1. A-type lanthanum sesquioxide, O–Y complex (O_i–Y_La), charge -2, on the O site with 4 La at 2.37 to 2.45 Å, atom: Y with 5 O at 2.21 to 2.33 Å, part of the defect: PBEsol ΔSCF on r2SCAN geometries (remark: such values missed their lab check, which had only other elements) Y 3d BE shift referenced to the yttrium-on-lanthanum defect with charge 0 -0.56 eV
2. zirconium(IV) silicate (I4_1/amd), H–Y complex (H_i–Y_Zr), charge 0, atom: Y with 8 O at 2.20 to 2.52 Å, part of the defect: PBEsol ΔSCF on r2SCAN geometries (remark: such values missed their lab check, which had only other elements) Y 3d BE shift referenced to the yttrium-on-zirconium defect with charge -1 0.46 eV